monoclinic ZrO$_{2}$ (P2$_{1}$/c), $\mathrm{Nb_{Zr}}$–$\mathrm{O_{i}}$ pair, charge 0, spin 1/2, about C1 symmetry, nucleus: Zr with 8 O at 2.07 to 2.36 Å, 2.12 Å from the atom with the most spin / PBEsol on HSE06 geometries (remark: this charge is never the stable one; the isotropic part lacks core polarization) / axial ⁹¹Zr hyperfine coupling b (A∥ = a + 2b) 0.32 MHz